First-principles data

amorphous oxide of Ga and Zn in the atomic ratio 1:5, Zn atom (bonded to 4 O; to 3 O without the defect; 3.78 Å from the defect) at an O vacancy with one H 2.5 Å away (charge -1; as H on metal; the missing O was bonded to 1 Ga and 3 Zn; the metals nearest to the vacant site are Ga at 1.6 Å, Zn at 1.6 Å, Zn at 1.7 Å, Zn at 2.5 Å and Ga at 3.2 Å) | HSE06 on r2SCAN geometries (remark: such values missed their lab check; a learned potential made the glass; metals trap two of the electrons, and in HSE06 such forms are almost never as stable as charge +1) | ⁶⁷Zn quadrupolar coupling constant C_Q: 42.0 MHz
amorphous In-Ga-Zn oxide (In:Ga:Zn = 5:1:3), In atom (with a share of the trapped electrons; neighbours O at 2.16, 2.20, 2.28 and 2.30 Å; nearest metal Zn at 2.80 Å; 1.94 Å from the defect) at an O vacancy (charge 0; the missing O was bonded to 2 In and 2 Zn; nearest metals Zn at 1.5 Å, In at 1.9 Å, In at 2.0 Å, Zn at 2.9 Å and Zn at 3.5 Å) | r2SCAN meta-GGA (remark: such values missed their lab check, which had only other elements; a learned potential made the glass; the structure isn't a minimum in HSE06) | ¹¹⁵In C_Q: -201 MHz | electric-field-gradient (EFG) asymmetry η: 0.64
restructured clean β-Si$_3$N$_4$(0001) after a surface hydrogen uptake of 12.0 atoms nm⁻², 1.50 nm² cell | r2SCAN+rVV10 (remark: a rebuilt layer, which a real surface needn't reach; from a provisional projection) | mean ICOHP of the intact N–Si back bonds before modification, for surface N bonded to 1 H of the added atoms: -8.06 eV | avg. ICOHP (N–Si back bonds, intact), after modification, surface N bound to 1 added H: -8.35 eV
rhombohedral YOF [#166], palladium atom occupying an yttrium lattice site | HSE06 hybrid DFT (remark: a further charge may be stable) | highest stable charge state: 1 e | minimum stable charge state: -3 e
zinc-blende ZnSe [#216], gold atom occupying a zinc lattice site, net spin 1 μB at charge 0 and 0 μB at charge -1 | HSE06 hybrid DFT (remark: such values missed their lab check) | structural relaxation energy of the q = 0 state from the atomic positions of the q = -1 state: 0.20 eV | S (q = 0, from the q = -1 geometry): 16 | effective phonon energy ħΩ in charge state 0, along the 0/-1 configuration coordinate: 10 meV | structural relaxation energy of the q = -1 state from the atomic positions of the q = 0 state: 0.23 eV | S (q = -1, from the q = 0 geometry): 18 | effective phonon energy ħΩ in charge state -1, along the 0/-1 configuration coordinate: 11 meV
TiSi [#62], potassium atom occupying a titanium lattice site | r2SCAN meta-GGA | Bader charge on K: 0.49 e | magnetic moment on the K atom: 0 μ_B | V$_{rel}$: 17.0 Å3 | shortest potassium-silicon distance: 2.68 Å | shortest potassium-titanium distance: 3.19 Å
amorphous oxide of In and Ga in the atomic ratio 1:5, H atom (of a hydroxyl; nearest O at 0.982 and 1.81 Å; its O has Ga at 1.95 Å (which has 4 O), In at 2.23 Å (6 O); H at 2.26 Å) at an O vacancy holding two H (charge +2; as one H on metal and a hydroxyl; the missing O was bonded to 1 In and 2 Ga; nearest metals Ga at 1.8 Å, Ga at 1.9 Å, In at 2.3 Å, Ga at 3.1 Å and Ga at 3.3 Å) | LAK on r2SCAN geometries (remark: such values missed their lab check, which had only other elements; a learned potential made the glass) | C_Q(²H): 0.236 MHz | electric-field-gradient (EFG) asymmetry η: 0.08
the second transition state in the aqueous cleavage of the Si-O bond of Si(OH)3-OPO(OH)2 (a cluster model of phosphosilicate glass) by H2F3⁻, 3 further explicit waters, etchant at 1 mol/L, associative path; at this point: 2 H transfers | B3LYP-D4/C-PCM | Si–O distance to the leaving group: 1.709 Å | imaginary-mode frequency ν$_i$ (magnitude): 671 cm-1
(110) surface of tungsten with a 2×1 superstructure of oxygen in threefold hollows at half-monolayer coverage, S atom (in C2H5S; bonded to C, and to 3 W of the surface) of reacted EtSH (split into C2H5S (on W) and H (on W)), coverage 0.88 per nm² | PBEsol ΔSCF on r2SCAN+rVV10 geometries (remark: not checked against measurements; other products may be lower) | core-level S 2p3/2 binding-energy shift (relative to S bonded to H and C in gaseous EtSH, after adding the adsorbate-free surface's work function): -1.45 eV
MFM capacitor at V = 0 (film: Pca21 Hf$_{0.5}$Zr$_{0.5}$O$_2$ (001), both electrodes: TiN (111) with Ti termination), 8 cation planes thick, ordered alloy, rock-salt TiN strained to fit the film, abrupt single-domain model, polarization counted from cubic fluorite, with 1/2 N added for each outermost cation at its top interface, polarized away from the top interface | PBEsol with a finer k-mesh on r2SCAN+rVV10 geometries (remark: the same calculation in HSE06 missed its lab check; the film became distorted at an interface) | Φ$_n$ (P pointing toward the interface): 0.29 eV
polar orthorhombic (Pca21) ZrO$_2$ with Ce on 12.5% of the cation sites, (111) film at +2% biaxial strain, one quasi-random Zr28Ce4O64 cell, lowest unconstrained path found for polarization reversal in 32 formula units | r2SCAN+rVV10 | volume per cation at the transition state: 35.41 Å3 | computed band-gap energy (at the transition state): 2.41 eV
bilayer of boron phosphide on MoSSe (S-Mo-Se from the bottom) midway between AbA Ba and AbA Cb stacking, sites lettered from the bottom, anions in capitals, strained to a common lattice | rev-vdW-DF2 (remark: not checked against measurements; sensitive to the choice of valence shells) | total energy relative to AbA Ba stacking: -3.68 meV per unit cell | vertical separation between the closest atomic planes of neighboring layers: 3.506 Å